Task: estimate the PBEsol on r2SCAN+rVV10 geometries result for Al-doped rutile TiO2 with 2 Al replacing Ti and 1 O vacancy per 8 formula units (lowest arrangement found, (110) film strained 50% of the way to the lattice of SnO2, space group P1, the ideal rutile cell's axes a ≤ b) (remark: this method missed its lab check).
Answer: optical permittivity along a 5.69, optical permittivity along b 5.73 and optical permittivity along c 6.18

Task: estimate the HSE06-D3//r2SCAN+rVV10 result for 3-hexyne adsorbed on hydroxylated monoclinic HfO2(-111), with 2.3 terminal OH and 2.3 bridging OH per nm² (coverage 0.76 per nm², intact) (remark: not checked against measurements).
Answer: adsorption energy (negative if bound) -1.02 eV

Q: What does a collision-limit estimate on r2SCAN-D4//PBE0-D3(BJ) give for the gas-phase reaction YCp2Et → YCp2 + Et (remark: not checked against measurements)?
A: The log10 of an upper bound on the high-pressure rate constant in s⁻¹ (200 °C) is -8.9, the log10 of an upper bound on the high-pressure rate constant in s⁻¹ (300 °C) is -4.0 and the log10 of an upper bound on the high-pressure rate constant in s⁻¹ (400 °C) is -0.5.

Task: estimate the r2SCAN result for Lu-doped wurtzite AlN with Lu on 33.3% of cation sites ((0001)-oriented film at 0% biaxial strain, single Al32Lu16N48 special quasirandom structure) (remark: not checked against measurements).
Answer: lattice constant a 3.316 Å and lattice constant c 5.125 Å

Q: What does HSE06 give for O_i defect in amorphous In-Ga-Zn oxide, cation ratio In:Ga:Zn = 4:2:3 (site of a peroxide dumbbell at defect charge 0, one O lying 1.92 Å from Ga and 2.08 Å from Zn, its partner 1.94 and 1.99 Å from two Zn atoms, Fermi level at EC, half of one O2 molecule as reference) (remark: a learned potential made the glass; not checked against measurements, and a related check on crystals missed; a single hole may be bound too weakly; one site in one model)?
A: The formation energy (charge -1) is 0.68 eV.

Q: What does DD-PBE0 give for H_i defect in amorphous In-Ga-Zn oxide, cation ratio In:Ga:Zn = 1:3:6 (sample average, EF set to the CBM, μ = ½E(H2)) (remark: a learned potential made the glass; not checked against measurements)?
A: The formation energy at the most stable site (charge +1) is -0.34 eV and the formation energy at the most stable site (charge -1, counting only the hydride at -1) is -0.23 eV.

Q: What does transition-state theory on optB88-vdW//r2SCAN+rVV10 give for the reaction Mo(CO)6 → Mo(CO)5* + CO at a full inhibitor layer of (dimethylamino)trimethylsilane (bound by SiMe3(NMe2) + H* → SiC3H9* + C2H7N; 2.8 per nm²) on amorphous SiO2 surface bearing 4.1 OH groups per nm² (cell footprint 1.45 nm², gas pressure set to 10 Pa) (remark: not checked against measurements; one patch of a glass that a learned potential made; the slab has a lower form; with estimated vibrations)?
A: The log10 of the net rate per site in s⁻¹, ignoring competing reactions (150 °C) is -17.6, the log10 of the net rate per site in s⁻¹, ignoring competing reactions (250 °C) is -14.3 and the log10 of the net rate per site in s⁻¹, ignoring competing reactions (350 °C) is -12.1.

Task: estimate the r2SCAN+rVV10 result for tetragonal (P42/nmc) HfO2 with Sc on 12.5% of the cation sites and compensating vacancies on 3.12% of the O sites (stress-free, one quasi-random Hf28Sc4O62 cell) (remark: the tetragonal cell is distorted, and is tetragonal only on average).
Answer: volume per cation site 32.78 Å³